First-principles data

Crystal & Space group & Theory & Elastic stiffness c44 [GPa] & Poisson's ratio (Hill) & Polycrystalline longitudinal sound velocity [km s⁻¹] & Transverse acoustic velocity v$_{T}$ in polycrystalline form [km s⁻¹] & Debye temperature (elastic) [K] \\
\hline
ordered ZnSe$_{0.5}$Te$_{0.5}$ & No. 115 & DFT (r2SCAN) & 36.47 & 0.292 & 4.118 & 2.231 & 251.5 \\